DFT results

According to rev-vdW-DF2, the transition state for diffusion of N into the Al/Rh-terminated RhAl(110) surface (1.3 N atoms/nm², between its most stable site on the surface and that up to 2.15 Å deep) has a N vibrational frequency (lower of two transverse modes, frozen lattice) of 580 cm-1 and a larger of the two nitrogen normal-mode frequencies transverse to the reaction path with the host immobilized of 665 cm-1.
At the rev-vdW-DF2 level, N at a subsurface interstitial site of Si-terminated ZrSi₂(021) (axes c < a < b, the most weakly bound atom of an adsorbed layer of 9.8 N atoms/nm² (6 per cell), with the others left on the surface, most stable site up to 2.58 Å deep) (remark: the layer reconstructs the surface, and other reconstructions may be lower; metastable, as a structure with one of the layer's atoms under the surface lies lower) shows a N vib. freq. (fixed host, min. of 3 modes) of 376 cm-1, an intermediate frequency among the three frozen-host vibrational modes of the nitrogen atom of 463 cm-1 and a largest of the three nitrogen vibration frequencies in the rigid-lattice approximation of 627 cm-1.
According to rev-vdW-DF2, subsurface interstitial N under the Rh(100) surface (the most weakly bound atom of an adsorbed layer of 10.4 N atoms/nm² (6 per cell), with the others left on the surface, most stable site 2.15 to 4.3 Å deep) has a N vib. freq. (fixed host, min. of 3 modes) of 464 cm-1, an intermediate frequency among the three frozen-host vibrational modes of the nitrogen atom of 521 cm-1 and a largest of the three nitrogen vibration frequencies in the rigid-lattice approximation of 553 cm-1.
At the rev-vdW-DF2 level, Al/Ni-terminated NiAl(110) with N in a subsurface interstitial position (the most weakly bound atom of an adsorbed layer of 10.0 N atoms/nm² (7 per cell), with the others left on the surface, most stable site 2.15 to 4.3 Å deep) (remark: the layer reconstructs the surface, and other reconstructions may be lower) shows a N vib. freq. (fixed host, min. of 3 modes) of 365 cm-1, an intermediate frequency among the three frozen-host vibrational modes of the nitrogen atom of 564 cm-1 and a largest of the three nitrogen vibration frequencies in the rigid-lattice approximation of 662 cm-1.
According to r2SCAN meta-GGA, an excess nitrogen atom in a-Ru₇₀Ta₃₀ (in one cell, at the most stable site, with nearby atoms Ta 2.00, Ta 2.03, Ta 2.05, Ru 2.21, Ru 2.29 Å away) (remark: a most stable site has a host atom moved to another place, and a lower one may have been missed; a learned potential made the glass) has an ω_min of the three N vibrational modes in the frozen-host approximation of 307 cm-1, a partial-Hessian vibrational frequency (only the N atom displaced, middle of three modes) of 558 cm-1 and a highest of the three local vibrational mode (LVM) frequencies of N in the frozen host of 615 cm-1.
According to r2SCAN meta-GGA, an excess nitrogen atom in a-Ti₃₅Al₁₅N₅₀ (in one cell, at the most stable site, with nearby atoms Al 1.84, Ti 1.89, Ti 2.06, Ti 2.26, Ti 2.40 Å away) (remark: a learned potential made the glass) has an ω_min of the three N vibrational modes in the frozen-host approximation of 318 cm-1, a partial-Hessian vibrational frequency (only the N atom displaced, middle of three modes) of 440 cm-1 and a highest of the three local vibrational mode (LVM) frequencies of N in the frozen host of 767 cm-1.
At the rev-vdW-DF2 level, the first-order saddle point for N diffusion into the Si-terminated tetragonal WSi₂(112) surface (the most weakly bound atom of an adsorbed layer of 9.7 N atoms/nm² (8 per cell), with the others left on the surface, between its most stable site on the surface and that up to 2.15 Å deep) (remark: the layer reconstructs the surface, and other reconstructions may be lower; the highest saddle may be that of a move along the surface) shows a N vibrational frequency (lower of two transverse modes, frozen lattice) of 263 cm-1 and a larger of the two nitrogen normal-mode frequencies transverse to the reaction path with the host immobilized of 655 cm-1.